DFT results

Formula	Space group	System	Theory	Remark	Surface energy [J/m2]
NaCsPH	P3m1, no. 156	(11-20) slab, 10.2 Å thick film	r2SCAN+D3(BJ)	-	0.43
AuBa₂	I4/mcm, no. 140	(100) slab, 7.8 Å thick film	r2SCAN+rVV10	-	0.34
Fe2Pd7	Fmmm	(001) surface, 11.6 Å film	HSEsol	doubtful: it includes the strain energy of another functional's geometry	1.90
Fe4Pd5	I4/mmm	(100) surface, 8.0 Å film	MEAM (force field)	-	2.14
Nb₂CSi	P6₃/mmc, no. 194	(11-20) slab, 4.8 Å thick film	DFT-HSE06	doubtful: it includes the strain energy of another functional's geometry	2.54
Hf2RuAu6	C2/m	(001) surface, 18.5 Å film	PET-OMat-S (machine-learned potential)	-	1.34
RbNaSe	P4/nmm	(100) surface, 4.8 Å film	DFT-r2SCAN	-	0.30
AlKS₂	C2/c, no. 15	(001) slab, 7.6 Å thick film	DFT-HSE06	-	0.53
Pt₂La₂Ca	P4/mbm, no. 127	(100) slab, 11.9 Å thick film	DFT-r2SCAN	-	0.99
Ni₂TiNa₂S₄	C2/m, no. 12	(010) slab, 7.0 Å thick film	optB88-vdW	doubtful: it includes the strain energy of another functional's geometry	0.96
LaLi₂NaP₂	P-3m1, no. 164	(11-20) slab, 6.4 Å thick film	DFT-r2SCAN	-	1.00
GaInP₂	P3m1, no. 156	(11-20) slab, 4.0 Å thick film	PET-OMat-S (machine-learned potential)	-	0.45